According to r2SCAN+rVV10, C substituting for N (next to 2 Ta and 4 W) in TaWN2 (Pmm2) (16.7% C) has a DOS near E_F (about ±0.4 eV) of 0.300 states/eV per atom.
At the DFT-PBE level, CrFe₄S₈Ti₃ (P-3m1, #164) shows a D_calc of 4.823 g/cc, a mean nearest-neighbour (NN) spacing of 2.427 Å, a lattice parameter along the a axis of 6.695 Å, a cell length c of 5.991 Å, an average distance between Ti and its 6 nearest neighbours of 2.464 Å and an average distance between Cr and its 6 nearest neighbours of 2.426 Å.